[DFT-r2SCAN] Al7ScN8 (Cm), Au_Al defect, alloy with ordered site occupancy, 2a crystallographic site with 4 adjacent nitrogen atoms, 1.91 Å away on average: shortest Au–N bond length, q = +1 = 2.12 angstrom, Δr(Au) from the lattice site, q = +1 = 0.32 angstrom, shortest Au–N bond length, q = -1 = 2.18 angstrom, Δr(Au) from the lattice site, q = -1 = 0.15 angstrom, shortest Au–N bond length, q = -2 = 2.25 angstrom, Δr(Au) from the lattice site, q = -2 = 0.23 angstrom